DFT results

Compound  Functional  Remark  Result
film of antimony(0001) on Pd-terminated delafossite-structured PdCoO2(0001)  r2SCAN+rVV10  this method failed its lab check  work of separation 2.71 J m⁻²; min(W_sep, 2γ_metal) 0.60 J m⁻²; Young contact angle θY 0 deg
film of copper(001) on orthorhombic perovskite-structured yttrium orthoaluminate (100)  r2SCAN+rVV10  -  film–substrate separation 1.89 angstrom